Simulation summary

Crystal  System  Method  Remark  Result
amorphous InGaZnO$_4$  In atom (bonded to 6 O at 2.07 to 2.22 Å), melt-quench model no. 6, without defects  HSE06 on r²SCAN geometries  such values missed their lab check, which had only other elements; a learned potential made the glass  ¹¹⁵In quadrupole coupling C_Q (eQV_zz/h) 177 MHz
α-cristobalite SiO$_2$(101) with 4.9 Q³ silanols/nm²  O atom (in C2H8AlHfO3; bonded to H, Al and Hf) of the adsorbed product of the step Hf-O-H* + AlMe3 → Hf-O-AlMe2* + CH4 (earlier: HfCl4 binds at O-H and loses Cl as HCl, then H2O replaces the grafted group's Cl with OH, releasing HCl (three times)), θ = 0.61 nm⁻²  PBEsol ΔSCF on r²SCAN+rVV10 geometries  its lab check passed, but had no case like this; the product may have lower forms  E$_B$(O 1s) (adsorbate-free surface E$_{vac}$ = 0, calibrated to one experimental line) 538.79 eV; oxygen 1s core-electron binding energy shift (ΔCEBE) from the same level in the substrate 0.85 eV